Computed values

Q: What does HSE06+D3 give for Bi4Sb2Se3 in P-3m1?
A: The theoretical minimum vertical gap between the valence and conduction bands is 0.76 eV, the theoretical band gap including spin-orbit coupling is 0.00 eV, the ρ is 8.57 g/cm3 and the energy relative to competing phases is 57 meV per atom.

Q: What does DFT (r2SCAN) give for Co5Au3 in Cmmm?
A: The elongation of the Wulff polyhedron is 1.014, the degree of flatness of the equilibrium particle shape is 1.01, the percentage area of the main crystallographic form in the equilibrium habit is 46 %, the average surface energy of the equilibrium crystal shape is 1.51 J m-2, the nanoparticle formation energy (size 5 nm) is 0.347 eV per atom and the Wulff crystal sphericity is 0.95.